Calculated properties

Task: estimate the GGA-PBEsol result for c-Na₃SbS₄ (under uniaxial strain of +2% in the [111] direction).
Answer: lowest optical phonon at the zone centre (negative if imaginary) 59.31 cm⁻¹, mean electronic relative permittivity 5.068 and long-wavelength refractive index (mean over directions) 2.251

Task: estimate the GGA-PBEsol result for IrCo₂NiAl₄ in #47.
Answer: net magnetic moment 0.07 μB per atom

Task: estimate the LDA (VWN) result for AgNi2Sn in Fm-3m.
Answer: density of states within about 0.2 eV of the Fermi level 0.540 states/eV per atom and mean Fermi velocity 6.428 10⁵ m/s

Task: estimate the rev-vdW-DF2 result for Bi2O2Te in R3m (at 8 GPa).
Answer: change in volume -11.45 %